1. 4H-SiC(0001) with every top Si atom capped by one OH, reaction O-H* + Ti(NMe2)4 → O-Ti(NMe2)3* + HNMe2 (first ligand exchange), periodic surface cell, 0.98 nm²: r²SCAN+rVV10 (remark: on the hexagonally stacked one of this polytype's two terraces) Ti-O bond length of the newly formed bond in the product 1.87 Å
2. amorphous InGaZnO_x (In/Ga/Zn molar ratio 1/4/1), Ga atom (with a share of the trapped electrons; neighbours O at 1.85, 1.89 and 1.91 Å; nearest metal Ga at 2.60 Å; 1.71 Å from the defect) at an O vacancy (charge 0; the missing O was bonded to 3 Ga; nearest metals Ga at 1.4 Å, Ga at 1.7 Å, Ga at 2.4 Å, Ga at 3.5 Å and In at 3.6 Å): r²SCAN (remark: not checked against measurements; a learned potential made the glass; with the core hole its sign may differ) Ga 1s XPS binding energy shift (initial-state approximation) referenced to the mean of all Ga sites in the defect-free film -0.04 eV, Ga 1s BE shift (initial state only, same atom, defective minus pristine) -0.04 eV
3. V_O + 2F defect close to the orthorhombic HfO2(100)/amorphous SiO2 interface, depth into orthorhombic HfO2 from interface 1: 0.7 Å: r²SCAN (remark: one site in one model; one charge is only metastable; includes a wider rearrangement of the stack; the same calculation in HSE06 missed its lab check) Et − EV (0/-1, o-HfO2) 5.71 eV
4. the first transition state in the aqueous cleavage of the Si-O bond of Si(OH)2F-OSi(OH)3 (a cluster model of SiO2) by H3PO4, 2 further explicit waters, etchant at 1 mol/L, associative path; at this point: Si-O forms: ωB97M-V/SMD//B3LYP-D4 Si-O WBO (bond to leaving group) 0.70, q_IAO(central Si) 1.97 e, IAO charge on the leaving O -1.02 e, Wiberg bond order (WBO) of the forming silicon–oxygen bond 0.25
5. pristine (10-10) surface of wurtzite ZnO, ordered monolayer of the carboxylic acid C12H24O3 (R-COOH → RCOO* + H*, R = 11-hydroxyundecyl, H* on a surface anion), surface density 4.47 molecules per nm², 3 in each cell: BEEF-vdW on rev-vdW-DF2 geometries (remark: not checked against measurements) grafting energy per molecule from the vapour onto the ungrafted surface (favourable when negative) -2.56 eV
6. •N≡Ga3 dangling bond with an added F, near the interface of Si3N4 on polar-face GaN, depth 1.1 Å in the GaN, N-polar (000-1) face against Si3N4, interface 2: HSE (remark: one site in one model; the site was built around H, so may be tight; a lower structure may be missing; the passivant doesn't stay bonded at the defect; the defect moves or rebonds away from this site; its depth differs with its charge; not checked against measurements) binding energy with respect to atomic F (positive = exothermic binding), q = -1 → -1 3.07 eV, energy released on binding a free F atom with the Fermi level in the middle of the GaN band gap 3.07 eV, F removal energy referenced to the free atom at EF = Ev + Eg of GaN (positive if bound) 4.57 eV
7. uncoated TiC(100) substrate, ordered monolayer of the phosphonic acid C4H11O3P (R-PO(OH)2 → RPO3H* + ½ H2, R = butyl), surface density 3.57 molecules per nm², 1 in each cell: rev-vdW-DF2 (remark: not checked against measurements) grafting energy per molecule from the vapour onto the ungrafted surface (favourable when negative) -2.06 eV, grafting energy per unit area from the vapour onto the ungrafted surface (negative = favourable) -7.4 eV/nm², bare-substrate work function 4.68 eV
8. bare Si(100), with buckled dimers (p(2×2)), band of the Hf-Cl stretch of Cl bonded to Hf (mixed with the motion of the slab's own bonds; the lower in wavenumber of 2 such; 2 modes per cell) at the reacting site before the step HfCl3* → HfCl2* + Cl* (earlier: HfCl4 dissociates at its bond to Cl), 1.2 nm² cell: rev-vdW-DF2 bond length averaged over the stretching bonds 2.370 Å
9. amorphous In-Ga-Zn oxide (In:Ga:Zn = 2:3:1), Ga atom (bonded to 4 O; 3.43 Å from the defect) at interstitial H (charge +1; as a hydroxyl; nearest metals Ga at 2.4 Å, Ga at 2.7 Å, Ga at 2.7 Å, Ga at 3.4 Å and In at 3.5 Å): r²SCAN (remark: not checked against measurements; a learned potential made the glass; without the cell's charged background, about 0.2 eV higher per unit of positive charge; with the core hole its sign may differ) Ga 1s XPS binding energy shift (initial-state approximation) referenced to the mean of all Ga sites in the defect-free film -0.34 eV, Ga 1s BE shift (initial state only, same atom, defective minus pristine) -0.01 eV
10. bare GaAs (110) substrate, surface Ga atom (bonded to 3 As, and to C of the adsorbate; 0.2 Å below the adsorbate-free surface's top heavy atom) beside intact adsorbed AlEt3, adsorption density 0.74 nm⁻²: r²SCAN on r²SCAN+rVV10 geometries (remark: partly dissociated, with a bond stretched by over 18%) Bader effective charge of gallium in the ground state 0.83 e, final-state Bader charge of Ga, including the core-hole charge 0.79 e
11. isolated Pt adatom at a close-packed step edge of Al(100): transition-state theory on r²SCAN+rVV10 (remark: this method missed its lab check on barriers; the prefactor is assumed, and may be tenfold off; only a scale, as the barrier is under 3 kT) k_terrace per path for hopping (T = 25 °C) 2e+12 s⁻¹, k_terrace per path for hopping (T = 100 °C) 2.2e+12 s⁻¹, k_terrace per path for hopping (T = 250 °C) 2.4e+12 s⁻¹, k_terrace per path for hopping (T = 400 °C) 2.6e+12 s⁻¹
12. amorphous In-Ga-Zn oxide (In:Ga:Zn = 3:1:1), Ga atom (bonded to 4 O; 3.53 Å from the defect) at an O vacancy (charge +2; the missing O was bonded to 4 In; nearest metals In at 2.2 Å, In at 2.5 Å, In at 2.6 Å, In at 2.7 Å and In at 3.1 Å): r²SCAN (remark: such values missed their lab check; a learned potential made the glass; the sign means little, as η is near 1) gallium-71 quadrupolar coupling C_Q -15.0 MHz, electric field gradient asymmetry parameter 0.98
13. bare hexagonal La2O3(0001), band of the symmetric C-H stretch of CH3 bonded to Si (3 modes per cell) at the reacting site after the step SiMe3(NMe2) → SiMe3* + NMe2*, 1.2 nm² cell: r²SCAN+rVV10 (remark: the product may have lower forms) bond length averaged over the stretching bonds 1.097 Å, interatomic force constant along the bond axis, from the Cartesian Hessian 29.5 eV/Å²
14. P on Si's site near the interface of HfO2/SiO2 on Si(001), interface 1 (SiO2 on the upper Si(001) face), 2.1 Å into the Si: HSE (remark: one site in one model; one charge is only metastable; includes a wider rearrangement of the stack; this method missed its lab check) Et − Ev (0/-1), Si 1.19 eV
15. sublimation 1/3 Na3(C7H18NSi)3(s) → NaC7H18NSi(g) (C7H18NSi has SMILES CC(C)(C)[N-][Si](C)(C)C), molecular crystal, sp. gr. P-1, Z_prim = 2, one ordered configuration of the disordered crystal: PBE0-D4//rev-vdW-DF2 (remark: the same calculation in rev-vdW-DF2 missed its lab check on differences between like compounds) electronic sublimation energy (no vibrational corrections) 153.3 kJ mol⁻¹, ΔH_subl at 298 K (est., static energy less 2RT) 148.4 kJ mol⁻¹
16. reaction H2* → 2 H* on Ru/Si-terminated CsCl-type RuSi(110) precovered with 14.4 Si per nm², cell cross-section 0.97 nm^2: optB88-vdW//rev-vdW-DF2 (remark: the same calculation in rev-vdW-DF2 missed its lab check on clean surfaces' barriers) ETS − EIS, with the adsorbed reactant as initial state 0.91 eV, apparent activation energy relative to the gas-phase reactant 0.84 eV
17. uncoated ZrN(100) substrate, ordered monolayer of the thiol C12H26S (R-SH → RS* + ½ H2, R = dodecyl), surface density 3.82 molecules per nm², 2 in each cell: r²SCAN+rVV10 on rev-vdW-DF2 geometries (remark: not checked against measurements) grafting energy per molecule from the vapour onto the ungrafted surface (favourable when negative) -3.10 eV, bare-substrate work function 2.29 eV
18. clean AlN(000-1)-2×2 with Al adatoms, reaction N2H4(g) → N2H3* + H* (dissociative adsorption; N2H3 goes to the Al adatom and H to the N rest atom) at an adatom and the nearest rest atom (bare Al and bare N), 1.00 nm² cell: r²SCAN+rVV10 (remark: not checked against measurements) precursor-state adsorption energy before reaction (negative = bound) -2.25 eV, ΔE_rxn from the separated reactants to the product -3.15 eV
19. bare rutile TiO2(110), ordered monolayer of the carboxylic acid C13H23F3O2 (R-COOH → RCOO* + H*, R = 12,12,12-trifluorododecyl, H* on a surface anion): r²SCAN+rVV10 on rev-vdW-DF2 geometries (remark: not checked against measurements; sensitive to the slab's thickness; a small difference, which magnifies errors) differential reaction energy per molecule from 2.61 to 3.49 molecules/nm² (negative = favorable) -2.3 eV
20. a-InGaZnO4, O atom (bonded to 3 In and 1 Zn; 2.78 Å from the defect) at an O vacancy with one H 3.4 Å away (charge -1; as H on metal; the missing O was bonded to 3 In and 1 Ga; the metals nearest to the vacant site are Ga at 1.5 Å, Zn at 1.9 Å, Ga at 2.2 Å, Zn at 3.2 Å and Ga at 3.3 Å): r²SCAN (remark: such values missed their lab check; a learned potential made the glass; metals trap two of the electrons, and in HSE06 such forms are almost never as stable as charge +1) ¹⁷O NMR quadrupolar coupling parameter C_Q 1.47 MHz, electric field gradient asymmetry parameter 0.57
21. near-interface N_O in an a-Al2O3/a-InGa3Zn2O8 stack, layer: amorphous InGa3Zn2O8, distance from interface 1: 1.1 Å, bonded atoms: 2 Ga + 1 In: HSE (remark: one site in one model; a metastable level; the glass itself may hold the carrier; includes a wider rearrangement of the stack; not converged with the cell's size; this method missed its lab check; includes rebonding) 1D configuration coordinate offset ΔQ, charge states +1/0 27.3 amu^½ Å
22. wurtzite Al0.67Sc0.33N(0001) thin-film capacitor with its top and bottom Mo(110) electrodes shorted together, 8 cation planes thick, ordered alloy with zigzag chains of the rarer cation, bcc Mo strained to fit the film, single domain, with Si in place of all the outermost cations at its top interface, polarized toward the top interface, planes counted from the interface that the polarization points away from: r²SCAN+rVV10 (remark: not checked against measurements) average cation charge from Bader analysis in cation layer 7 2.24 e, average cation charge from Bader analysis in cation layer 8 1.62 e
23. reaction MoCp(CO)2(NO)* → Mo(cyclo[CCHCHCHCH])(CO)2(NO)* + H* on Mo(321) precovered with 10.8 H per nm², cell cross-section 1.67 nm^2: harmonic transition-state theory on r²SCAN+rVV10//rev-vdW-DF2 (remark: the same calculation in rev-vdW-DF2 missed its lab check on clean surfaces' barriers; an adsorbed state may be short-lived; may be too fast, as any rise to the separated fragments isn't counted) log10(k1/s⁻¹), forward step, T = 200 °C -2.0, log10(k1/s⁻¹), forward step, T = 300 °C 0.5, log10(k1/s⁻¹), forward step, T = 400 °C 2.2
24. VN (vanadium nitride) (P-6m2), Re solute, chemical potentials bounded by the elemental phases or spontaneous vacancy formation, competing compounds not considered: RPBE on r²SCAN geometries (remark: the same calculation in r2SCAN missed its lab check) equilibrium activation energy for diffusion by the V vacancy mechanism, relative to its most stable site (V-rich limit) 6.36 eV, equilibrium activation energy for diffusion by the V vacancy mechanism, relative to its most stable site (N-rich limit) 4.42 eV